Calculated properties

r²SCAN gives an O atom (bonded to 1 In, 1 Ga and 1 Zn; to 2 In, 1 Ga and 1 Zn without the defect; 3.72 Å from the defect) at an O vacancy (charge +2; the missing O was bonded to 1 In and 2 Ga; nearest metals Ga at 1.9 Å, Ga at 2.0 Å, In at 2.4 Å, Ga at 3.3 Å and Ga at 3.5 Å) in low-density amorphous InGaZnO4 (4.75 g/cm³) (remark: such values missed their lab check; a learned potential made the glass) a ¹⁷O C_Q of 4.18 MHz and an EFG tensor asymmetry of 0.61.